| Formula | System | Theory | Remark | Result |
|---|---|---|---|---|
| wurtzite GaN containing 8.33 at.% boron relative to total cations | zero stress, one Ga₄₄B₄N₄₈ special quasirandom structure (SQS) | LDA | the same calculation in r2SCAN+rVV10 missed its lab check | optical dielectric constant normal to the c-axis 5.63; high-frequency relative permittivity ε∞ along c 5.81 |
| amorphous indium gallium zinc oxide with an atomic ratio of In:Ga:Zn = 10:1:1 | In atom (bonded to 5 O; 3.88 Å from the defect) at interstitial H (charge -1; as H on metal; nearest metals In at 1.9 Å, In at 2.3 Å, In at 2.9 Å, Ga at 3.1 Å and Ga at 3.4 Å) | LAK on r2SCAN geometries | such values missed their lab check, which had only other elements; a learned potential made the glass; usually not the lowest form at this charge | nuclear quadrupole interaction constant C_Q(¹¹⁵In) -272 MHz |
| polar o-phase of ZrO₂ (Pca2₁) | (111) film, biaxial in-plane strain of -1% | r2SCAN+rVV10 | - | V/N_cation 33.50 Å^3; mean polar displacement of the anions from their fluorite sites 0.297 Å; mean in-plane stress (tensile positive) -4.0 GPa |
| H transfer from Rh(acac)2* to the Rh(111) surface to give Rh(CH₃C(O)CHC(CH₂)O)(acac)* + H* | acac: acetylacetonate | optB88-vdW//rev-vdW-DF2 | this method puts whole depositions too far uphill | energy change of the surface reaction, each species adsorbed on its own -0.36 eV |
| short-circuited metal-insulator-metal stack (metal: Pd(111), insulator: wurtzite AlN(0001)) | 8 cation planes thick, fcc Pd strained to fit the film, abrupt single-domain model, at the interface that the polarization points away from | r2SCAN+rVV10 | not checked against measurements | distance between the film's outermost cation plane and the first electrode plane 2.58 Å; buckling of the first electrode layer 0.26 Å; QTAIM charge per unit area on the closer half of the electrode 1.60 e/nm²; average Bader charge of the film's outermost N atoms -1.98 e; largest outward offset of the film's N from its terminal cation layer 0.52 Å |
| B at the Σ9 (221)[1-10] symmetric tilt grain boundary in fcc Cu | one solute atom per 0.77 nm² | PBEsol | the same calculation in r2SCAN missed its lab check | solute trapping energy at the most stable trap site relative to an interstitial site in bulk Cu, negative if trapped -1.43 eV |
| V_O near the a-Al₂O₃/a-SiO₂ interface | depth 4.1 Å in a-Al₂O₃ from interface 2, site with 3 Al bonds, Fermi level at the a-Al₂O₃ valence-band maximum, referenced to O₂ molecules | r2SCAN | one site in one model; includes a wider rearrangement of the stack; the carrier is trapped on other atoms nearby; not checked against measurements | defect formation energy in charge state +1 3.15 eV |
| amorphous indium gallium zinc oxide with an atomic ratio of In:Ga:Zn = 1:3:6 | Zn atom (bonded to 3 O; 3.53 Å from the defect) at interstitial H (charge -1; as H on metal; nearest metals Zn at 1.7 Å, Zn at 1.7 Å, Zn at 2.9 Å, Ga at 3.0 Å and Zn at 3.3 Å) | r2SCAN | such values missed their lab check; a learned potential made the glass; usually not the lowest form at this charge; includes a lasting rearrangement of the glass | ⁶⁷Zn quadrupole coupling C_Q (eQV_zz/h) 57.2 MHz; EFG asymmetry parameter η 0.55 |